Simulation summary

crystal; symmetry; system; method; remark; result
HfZrO4 (HZO); Cmmm, #65; point defect Ag_Hf; r2SCAN meta-GGA; -; "distance from the Ag atom to its nearest neighbour, O (charge -3) 2.22 Å; displacement of the Ag atom from the lattice site (charge -3) 0.03 Å"
rhombohedral yttrium oxyfluoride; -; point defect Ag_Y; HSE06 hybrid DFT; this charge state isn't settled; "distance from the Ag atom to its nearest neighbour, O (charge +3) 1.95 Å; displacement of the Ag atom from the lattice site (charge +3) 0.92 Å"